CsLiZrF6 [P312], neutral O interstitial, 27-atom cell
functional: r2SCAN
largest displacement of a host atom: 1.372 angstrom

Ca2NiZn7 [C222], silver dopant on a zinc site (site 2 of 5), on 1 of 21 sublattice sites
functional: r2SCAN+rVV10
remark: doubtful
ΔE_sub: 0.25 eV

CdZn3Te4 [Pmm2]
functional: vdW-DF3-opt2
calculated largest spacing between adjacent energy levels near the Fermi level: 0.865 eV
calculated energy separation between the highest filled and lowest empty states: 0.865 eV

Y6Al2N [Fm-3m]
functional: PBEsol
density of states within about 0.4 eV of the Fermi energy: 0.725 states/eV per atom

CaAuInGa(110) surface [Cmc21], t_film = 4.2 Å
functional: LDA
remark: doubtful
density of states within about 0.2 eV of the Fermi energy: 0.822 states/eV per atom

CePd2Al3In5 [Cm]
functional: r2SCAN
total magnetic moment per atom: 0.10 μ_B/atom

In5AlAs4Sb2 [P1], selenium dopant on an antimony site (next to 1 Al and 3 In), on 1 of 4 sublattice sites
functional: optPBE-vdW
remark: doubtful: it includes the strain energy of another functional's geometry
ΔE_sub: -0.56 eV

Cs2PdH2 [Pnnm], neutral hydrogen vacancy defect, 30-atom supercell, referenced to the pure elements
functional: r2SCAN
formation energy: 1.38 eV